DFT results

ordered Rb<sub>0.5</sub>K<sub>0.5</sub>Si [P23], neutral V<sub>K</sub> defect, K-rich
functional: r2SCAN
defect formation energy: 1.3 eV

(110)-oriented cubic CaMn<sub>7</sub>O<sub>12</sub> surface
functional: r2SCAN
surface energy: 1.2 J/m²

TiNbN2 [R-3m]
functional: PBEsol
energy of formation: -1.6 eV per atom

Ba<sub>4</sub>Ir<sub>6</sub>O<sub>19</sub> [I23]
functional: r2SCAN
density: 7.94 g/cm³
energy above competing phases: -9 meV/atom
cohesive energy: 5.19 eV/atom
states at Fermi level: 0.28 per eV per atom

Ir<sub>4</sub>Si<sub>9</sub> [I4/m]
functional: r2SCAN
energy of formation: -0.5 eV per atom

ordered ScAs<sub>0.5</sub>P<sub>0.5</sub> [I4<sub>1</sub>/amd]
functional: r2SCAN
volume: 20 Å³ per atom

orthorhombic YMnO3 [Pnma]
functional: r²SCAN+U
net moment: 0.8 μB per atom
experiment: YMnO3 (hexagonal, P63cm): saturation moment per atom = 0.04 μB (in a saturating field, average per Mn over oxygen-deficient strained film on Al2O3 with coexisting ferromagnetic and antiferromagnetic regions, SQUID magnetometry)

Pt5Ga3 [Pmma], (211) surface
functional: r2SCAN
surface energy: 1.3 J/m²